Computed values

At the HSE06 hybrid DFT level, tetragonal Cd2LaPt2 (I4/mmm) shows a calculated band-gap energy of 0.00 eV.
According to r2SCAN meta-GGA, trigonal Pb2SSe2Sn (P-3m1) (remark: without LO-TO splitting) has a highest Γ-point phonon frequency of 204 1/cm.
At the PET-OMat-S (machine-learned potential) level, MgGeN2 (R3m) shows a bulk modulus B of 125 GPa.
According to r2SCAN meta-GGA, monoclinic Ag2Ga2GeO6 (C2/m) (at 9 GPa) (remark: without LO-TO splitting) has a highest Γ-point phonon frequency of 663 1/cm.
At the r2SCAN meta-GGA level, tetragonal Al2Te3 (I4_1md) (remark: without LO-TO splitting) shows a highest Γ-point phonon frequency of 393 1/cm.
According to DFT-LDA, orthorhombic AuIn6Pd3Pt2 (Immm) has a D(E) averaged from about 0.4 eV below to about 0.4 eV above EF of 0.321 states/eV per atom.
According to N12, rock-salt CTa (+3% uniaxial strain along [111]) has a D(E) averaged from about 0.2 eV below to about 0.2 eV above EF of 0.308 states/eV per atom, a ⟨vF⟩ of 9.511 10⁵ m/s and a uniaxial stress (+ tensile, − compressive) of 13.89 GPa.
According to HSE06 hybrid DFT, cubic InPd3 (Pm-3m) (remark: doubtful) has a ⟨vF⟩ of 5.229 10⁵ m/s.
According to r2SCAN meta-GGA, tetragonal InNdOSe2 (P4/nmm) has a largest on-site spin moment of 2.897 μ_B.
According to AM05, hexagonal InMn (P6/mmm) has an enthalpy of formation of 0.26 eV/atom.
According to DFT-LDA, SiS2 (P3221) (at 4.5 GPa) has an ε(0) of 10.5.
At the DFT (PBEsol) level, In2Ga5P3As4 (R3m) shows a calculated minimum direct band gap of 0.491 eV.